Q: What does LDA give for Ca-doped polar orthorhombic HfO<sub>2</sub> (Pca2₁) with Ca on 3.12% of cation sites and charge-compensating vacancies on 1.56% of O sites (ε = 0% (biaxial), (111) film, Hf<sub>31</sub>CaO<sub>63</sub> SQS supercell, uniform P reversal along the tetragonal-mediated path) (remark: not checked against measurements)?
A: The switching barrier E<sub>b</sub> is 61.2 meV per formula unit, the ΔE between final and initial polarization states, E<sub>final</sub> − E<sub>initial</sub>, with dopants kept on their original sites is 16.2 meV per formula unit and the spontaneous polarization P<sub>s</sub> (half the switched charge along c) is 52.1 μC/cm2.